| Formula | Space group | System | Functional | Remark | ΔE_f [eV atom⁻¹] | measured |
|---|---|---|---|---|---|---|
| Ga2SnBi2 | I4/mmm, tetragonal | - | MS-PBEl | doubtful: it includes the strain energy of another functional's geometry | 0.09 | - |
| Al2SbAs | Cmmm, orthorhombic | periodic 3/3 multilayer | HSE06 | - | -0.37 | - |
| Pb2HfZrO6 | Amm2, orthorhombic | periodic 2/2 multilayer | MACE-MPA-0+D3(BJ) (machine-learned potential) | - | -2.71 | - |
| ZrTiGe4 | Amm2 | - | rMS-RPBEl | doubtful: it includes the strain energy of another functional's geometry | -0.57 | - |
| Zr2PdPtCu2In2 | P-4m2 | 1 + 1 superlattice | MACE-MPA-0 (machine-learned potential) | - | -0.52 | - |
| Y2InGaC2O2 | P3m1, trigonal | periodic 1/1 multilayer | PBEsol | - | -1.29 | - |
| Mg4RhNi2Ag | R-3m, rhombohedral | - | r²SCAN | - | -0.21 | - |
| NaCl-type zinc telluride | - | - | PET-OMat-S (machine-learned potential) | - | -0.18 | ZnTe (zincblende, F-43m): formation enthalpy -120.5 kJ/mol (298 K) |